First-principles data

In impurity at the (11-21) symmetric tilt boundary with [1-100] tilt axis in hexagonal close-packed Ru (one impurity atom per 0.84 nm²) was studied in PBEsol (remark: the same calculation in r2SCAN missed its lab check), where its segregation energy from a substitutional site in bulk Ru (negative if bound) (most stable site) equals -0.56 eV. A Ga atom (bonded to 4 O; to 5 O without the defect; 3.75 Å from the defect) at an O vacancy holding two H (charge 0; as two H on metals; the missing O was bonded to 2 Ga and 1 Zn; nearest metals Ga at 1.7 Å, Zn at 1.8 Å, Ga at 2.1 Å, Ga at 3.0 Å and Ga at 3.3 Å) in amorphous Ga-Zn-O with Ga:Zn = 2:1 was studied in r2SCAN (remark: not checked against measurements; a learned potential made the glass; with the core hole its sign may differ), where its initial-state Ga 1s binding-energy shift (relative to its element's mean in the defect-free film) equals -0.13 eV and its initial-state Ga 1s binding-energy shift (relative to the same atom without the defect) equals 0.04 eV. A potassium-for-niobium substitution (K_Nb) in NbB2 (niobium diboride) in P6/mmm, No. 191 was studied in r2SCAN, where its Bader charge of K equals 0.48 e, its magnetic moment of K equals 0 μB, its relaxation volume equals 6.7 Å³, its shortest K-B distance equals 2.50 Å and its shortest K-Nb distance equals 3.12 Å. Within r2SCAN, interstitial hydrogen (H_i) in bixbyite yttrium(III) oxide (total magnetic moment 0 μB for q = +1 and 1 μB for q = 0) (remark: one charge is never the lowest (negative U); this method missed its lab check) is found to have a transition level above valence band (+1/0) of 4.30 eV and a transition level below conduction band (+1/0) of 0.37 eV. Within HSE06 on r2SCAN geometries, an O atom (bonded to 1 Ga and 2 Zn; 3.11 Å from the defect) at an O vacancy holding one H (charge -1; as H on metal; the missing O was bonded to 2 In, 1 Ga and 1 Zn; nearest metals In at 1.8 Å, In at 2.2 Å, Ga at 2.4 Å, Zn at 2.8 Å and Zn at 3.4 Å) in amorphous phase of In-Ga-Zn-O with 2:1:3 cation stoichiometry (remark: such values missed their lab check; a learned potential made the glass; it may ionize in a larger cell; metals trap two of the electrons, and in HSE06 such forms are almost never as stable as charge +1; includes a lasting rearrangement of the glass) is found to have a quadrupole coupling C_Q of ¹⁷O of 3.26 MHz. Si dangling bond back-bonded to two Si and one O near the HfSiO4/Si(001) interface (0.7 Å into the Si from interface 1, the upper (001) face of Si against HfSiO4, total charge +1, reaction: Si-H + H on an anion → bare Si + H2) was studied in r2SCAN (remark: one path at one site in one model; the reactants have a lower arrangement; the same calculation in HSE06 missed its lab check), where its forward barrier equals 0.55 eV and its reaction energy (final less initial state) equals 0.42 eV. An O atom (bonded to 2 In and 2 Ga; 3.47 Å from the defect) at interstitial H (charge -1; as a hydroxyl; nearest metals In at 2.6 Å, In at 2.7 Å, In at 2.7 Å, In at 3.0 Å and In at 3.1 Å) in amorphous phase of In-Ga-Zn-O with 4:1:1 cation stoichiometry was studied in r2SCAN (remark: such values missed their lab check; a learned potential made the glass; it may ionize in a larger cell; metals trap two of the electrons, and in HSE06 such forms are almost never as stable as charge +1), where its quadrupole coupling C_Q of ¹⁷O equals 3.85 MHz and its field-gradient asymmetry η equals 0.72. Within PBEsol ΔSCF on r2SCAN+rVV10 geometries, a surface Ta atom (bonded to H and 10 Ta, and to Br of the adsorbate; 0.1 Å above the adsorbate-free surface's top heavy atom) beside reacted HBr (split into Br (on Ta) and H (on Ta)) on pristine Ta(110) (surface coverage 0.81 nm⁻²) (remark: other products may be lower) is found to have a core-level Ta 4f7/2 binding energy (from the Fermi level, calibrated to one measured line) of 22.16 eV and a core-level Ta 4f7/2 binding-energy shift (relative to the substrate's own line) of 0.60 eV. The hafnium-silicon pair (Hf_Al–Si_Al) in theta-aluminium oxide (charge +1, spin 1/2, on the Al site with 4 O at a mean 1.77 Å and the Al site with 6 O at a mean 1.93 Å, about Cs symmetry, nucleus: Hf with 6 O at 2.03 to 2.25 Å, part of the defect and with the most spin) was studied in HSE06 (remark: hardly checked against measurements for such a metal; this charge is never the stable one; the orbital term is left out, and may be large; the isotropic part lacks core polarization), where its isotropic ¹⁷⁷Hf hyperfine coupling a equals 232 MHz and its axial ¹⁷⁷Hf hyperfine coupling b (A∥ = a + 2b) equals -11.1 MHz. An O atom (bonded to 2 H, and to Zr of the surface; donating an H bond to O) of intact adsorbed H2O on hydroxylated monoclinic ZrO2(-111), with 4.5 bridging OH per nm² (coverage 0.75 per nm²) was studied in HSE06 ΔSCF on r2SCAN+rVV10 geometries (remark: not checked against measurements; a bond of the surface opens), where its core-level O 1s binding-energy shift (relative to O bonded to 2 H in gaseous H2O) equals -2.30 eV. Within DD-PBE0 on HSE06 geometries, the cadmium-vacancy pair (Cd_Ga–V_P) in GaP (gallium(III) phosphide) (charge +1, spin 1/2, about Cs symmetry, nucleus: Cd with 3 P at 2.49 Å, part of the defect, 3.96 Å from the atom with the most spin) (remark: this charge is never the stable one) is found to have a net spin on the atom (in its Voronoi cell) of 0.126 electrons. the gas-to-solid reaction forming one TiSi2(s) from TiBr4(g) and 6 SiH2I2(g), with 4 SiBrI3(g) and 6 H2(g) as by-products was studied in r2SCAN+rVV10//rev-vdW-DF2 (remark: this method missed its lab check, putting depositions too far uphill), where its electronic reaction energy equals 0.20 eV, its reaction free energy with each gas at 1 bar (200 °C) equals -1.01 eV, its reaction free energy with each gas at 1 bar (300 °C) equals -1.22 eV and its reaction free energy with each gas at 1 bar (400 °C) equals -1.45 eV. A lithium-for-aluminum substitution (Li_Al) in AlN (aluminium nitride) was studied in DD-RSH-CAM, where its transition level above valence band (+4/+1) equals 0.70 eV, its transition level below conduction band (+4/+1) equals 5.69 eV, its transition level above valence band (+1/0) equals 1.08 eV and its transition level below conduction band (+1/0) equals 5.31 eV. gaseous P(CF3)2 (name: bis(trifluoromethyl)phosphorus) was studied in binary-encounter-Bethe (BEB) theory on Hartree-Fock orbitals with an ωB97M-V threshold (remark: this method missed its lab check), where its peak total electron-impact ionization cross section equals 10.7 Å². Within r2SCAN+rVV10, the band of the bend of CH bonded to two C and Cu (mixed with the C-C stretch of CH bonded to two C and Cu; C-C stretch of CH bonded to two C; the highest in wavenumber of 8 such; 2 modes per cell) at the reacting site after the step RuCp2 → Ru(C5H5)* + C5H5* on bare Cu(111) (0.9 nm² cell) (remark: the product may have lower forms) is found to have a share of the named motion in the band of 46 %. interstitial Pt in amorphous InGaZnO4 (q = +2, E_F = E_g/2 above the VBM, average of the lowest-energy sites of all cells) was studied in r2SCAN (remark: not checked against measurements; a learned potential made the glass), where its solution energy (against bulk Pt) equals 0.22 eV and its solution energy (against a free Pt atom) equals -5.44 eV. Interstitial chlorine (Cl_i) in NbAl3 (niobium trialuminide) in I4/mmm, No. 139 (HCl and H2 partial pressures of 1 bar each, compound formation neglected) was studied in RPBE on rescaled r2SCAN geometries (remark: not checked against measurements), where its log10 of the solubility in Cl atoms per host atom (100 °C) equals -86.8, its log10 of the solubility in Cl atoms per host atom (400 °C) equals -50.1 and its log10 of the solubility in Cl atoms per host atom (800 °C) equals -33.0. Within harmonic transition-state theory on optB88-vdW//rev-vdW-DF2, the reaction O3* → O2* + O* on Rh(211) precovered with 1.7 hfac per nm² (1.78 nm² cell, hfac: hexafluoroacetylacetonate) (remark: the same calculation in rev-vdW-DF2 missed its lab check on clean surfaces' barriers; it may split as it lands; the layer has a lower arrangement that the search missed; the search may have missed a lower arrangement of the layer) is found to have a log10 of the forward rate constant in s⁻¹ (200 °C) of 12.8, a log10 of the forward rate constant in s⁻¹ (300 °C) of 12.8 and a log10 of the forward rate constant in s⁻¹ (400 °C) of 12.8. Within r2SCAN+rVV10, an m-ZrO2 (-111) slab in vacuum (P21/c, 6 cation layers) (H2O coverage of 2 per face, 2 Al in place of Zr and 1 missing O per 44 Å² cell, central-layer dopants) (remark: not checked against measurements) is found to have a mean effective coordination number of Al of 4.65, a mean bond length of Al of 1.858 Å, a mean Bader charge of Al of 2.50 e, a shortest distance from Al to Al of 3.27 Å, a shortest distance from Al to O vacancy of 2.20 Å and a mean change in the bond vectors far from the dopants of 0.07 Å. An O atom (bonded to 2 In and 2 Ga at 2.00 to 2.16 Å) in amorphous In-Ga-O with In:Ga = 3:1 (melt-quench model no. 6, without defects) was studied in r2SCAN with semicore states (remark: such values missed their lab check; a learned potential made the glass), where its quadrupole coupling C_Q of ¹⁷O equals -1.63 MHz. Within ωB97X-D3(BJ), gaseous Pt(CH3)CpF2 is found to have a dipole moment of 7.52 D. the reaction S(O)2(OH)(OOH) + SiH(SiH3)2(OSiH3) → H2SO4 + Si(OH)(SiH3)2(OSiH3) in aqueous solution (undissociated species, c = 1 mol/L, pure H2O as implicit solvent only) was studied in ωB97M-V/SMD//B3LYP-D4 (remark: checked against only a few measurements), where its Gibbs energy of reaction at 25 °C equals -453.3 kJ/mol and its electronic energy of reaction equals -460.2 kJ/mol. Within LAK on r2SCAN geometries, a Zn atom (bonded to 4 O at 1.98 to 2.07 Å) in amorphous phase of In-Ga-Zn-O with 3:2:1 cation stoichiometry (melt-quench model no. 8, without defects) (remark: such values missed their lab check; a learned potential made the glass) is found to have a quadrupole coupling C_Q of ⁶⁷Zn of 19.9 MHz. BN in the cubic F-43m structure with 1.56% of the B atoms replaced by Si (1.3×10²¹ cm⁻³) (periodic neutral impurities, r2SCAN lattice of the undoped host, spin-orbit coupling neglected) was studied in r2SCAN (remark: not checked against measurements), where its shift of the valence band edge on doping (aligned at the host's cores) equals -0.048 eV, its spectral weight kept by the valence band edge equals 99 %, its share of the valence band edge on Si equals 0.2 %, its shift of the conduction band edge on doping (aligned at the host's cores) equals -0.171 eV, its spectral weight kept by the conduction band edge equals 98 % and its share of the conduction band edge on Si equals 6.0 %. a Pca2_1 Hf0.5Zr0.5O2(111) ferroelectric capacitor with Ir(111) electrodes under short-circuit boundary conditions (6 cation planes thick, ordered alloy, fcc Ir strained to fit the film, abrupt single-domain model, polarization counted from cubic fluorite, with 1/2 H added for each outermost cation at its top interface, polarized away from the top interface) was studied in LDA on r2SCAN+rVV10 geometries (remark: not checked against measurements; includes any change in the interface's reconstruction), where its energy change from the stoichiometric interface (relative to H2 at 0 K, uncorrected) equals -0.54 eV per H added. Within binary-encounter-Bethe (BEB) theory on G0W0 levels//ωB97X-D3(BJ), gaseous CoI3 (name: cobalt triiodide) (remark: not checked against measurements) is found to have a peak total electron-impact ionization cross section of 19.2 Å² and an electron energy at the peak of the ionization cross section of 59 eV. a Si dangling bond (backed by two Si and one O) with As in place of the Si near the interface of HfO2 on Si(001) (0.5 Å into the Si from interface 1, the upper (001) face of Si against HfO2) was studied in r2SCAN (remark: one site in one model; a metastable level in HSE06; the same calculation in HSE06 missed its lab check), where its transition level above valence band of Si (0/-1) equals 0.57 eV and its transition level above valence band of Si (-1/-2) equals 0.65 eV. single Bi atom on free-standing monolayer 1H-MoSe2 with one Se of the top layer substituted by O was studied in RPBE on r2SCAN+rVV10 geometries (remark: the same calculation in r2SCAN+rVV10 missed its lab check), where its binding energy (at its deepest site, against the free atom, positive if bound) equals -0.06 eV, its energy relative to the free atom (at the transition state for passing through) equals 5.46 eV, its energy relative to an adatom on the pristine sheet (at its deepest site) equals 0.02 eV and its energy relative to an adatom on the pristine sheet (at the transition state for passing through) equals 5.42 eV. Within RPBE//rev-vdW-DF2, the reaction Ru(tmm)(CO)3* → Ru(CH2C(CH)CH2)(CO)3* + H* on Al-terminated RuAl(100) precovered with 5.0 C2H5 per nm² (1.61 nm² cell, tmm: trimethylenemethane) is found to have an energy of the transition state relative to the gas-phase reactant of 4.82 eV. Within one-shot HSE06 on r2SCAN+rVV10 orbitals and geometries, a free-standing Hf0.5Zr0.5O2 slab (parent phase: antipolar orthorhombic Pbca, orientation: (211), cation layers: 5) (orientation referred to a 10.0 Å × 5.2 Å × 5.1 Å cell, cation planes alternately Hf and Zr, 4 surface O per 90 Å² on each face replaced with 2 F apiece) (remark: this method missed its lab check; the k-mesh can miss a band edge) is found to have an ionisation energy (from the bulk band edge, face with the higher vacuum level) of 9.10 eV and an ionisation energy (from the bulk band edge, face with the lower vacuum level) of 9.03 eV. An O atom (neighbours Ga at 1.81 Å (which has 4 O), Ga at 1.91 Å (4 O), Ga at 2.01 Å (6 O); 3.63 Å from the defect) at an O vacancy (charge 0; the missing O was bonded to 3 Ga; nearest metals Ga at 1.4 Å, Ga at 1.8 Å, Ga at 2.2 Å, Ga at 3.4 Å and Ga at 3.4 Å) in amorphous In-Ga-O with In:Ga = 1:5 (broadened by 1 eV, energy scale aligned to the experimental peak of ZnO) was studied in LAK with a full core hole on r2SCAN geometries (remark: such values missed their lab check; a learned potential made the glass), where its onset of the O K-edge absorption (where the cross-section reaches 0.25 Mb) equals 532.39 eV, its centroid of the O K-edge absorption (over 528 to 548 eV) equals 539.14 eV, its peak energy of the O K-edge absorption (1st of 4 peaks) equals 533.9 eV, its peak energy of the O K-edge absorption (2nd of 4 peaks) equals 535.7 eV, its peak energy of the O K-edge absorption (3rd of 4 peaks) equals 540.2 eV and its peak energy of the O K-edge absorption (4th of 4 peaks) equals 542.8 eV. A lead-for-zinc substitution (Pb_Zn) in ZnO (zinc(II) oxide) (charge +1, spin 1/2, about C3v symmetry, nucleus: Zn with 4 O at 1.96 to 2.02 Å, 5.19 Å from the atom with the most spin) was studied in PBEsol on HSE06 geometries (remark: the isotropic part lacks core polarization), where its isotropic ⁶⁷Zn hyperfine coupling a equals 1.12 MHz and its axial ⁶⁷Zn hyperfine coupling b (A∥ = a + 2b) equals 0.29 MHz.